DFT results

rev-vdW-DF2 run on HfCoSi [F-43m] finished: net spin moment = 0.28 Bohr magnetons per atom
PET-MAD-S 1.6 (machine-learned potential) run on S-phase MgCuAl₂, (001) surface plane, t_film = 10.6 Å finished: surface energy γ = 1.56 J/m²
r2SCAN+rVV10 run on WSiC₂ [P3m1], N on the C site (N_C) (next to 3 Si and 1 W), 1 of 16 replaced finished: electronic density of states near the Fermi level (within about 0.4 eV) = 0.310 states/eV per atom
DFT-PBEsol run on ordered Ta₀.₅Nb₀.₅P₂ [Cm] finished: unit-cell parameter a = 8.822 Å, b = 3.245 Å, c = 7.479 Å, calculated density = 7.061 g/cm^3, mean distance to the closest neighbouring atom = 2.446 Å, β (conventional cell) = 119.1 °
PBE+D3(BJ) run on ordered Mg₀.₅Zn₀.₅Se [R3m], Al on the Zn site (Al_Zn), 1 of 7 replaced (remark: doubtful: it includes the strain energy of another functional's geometry) finished: energy of substitution = 0.87 eV
DFT-PBEsol run on MgZrRuGa [F-43m], (110) surface plane, t_film = 4.5 Å finished: electronic density of states near the Fermi level (within about 0.2 eV) = 1.295 states/eV per atom
PBE+D3(BJ) run on SnPtS₂Se₂ [C2/m] finished: compression modulus = 38 GPa
PBE+D3(BJ) run on TaSn2S5Se [Cm], sheet, 1 layer finished: workfunction = 5.74 eV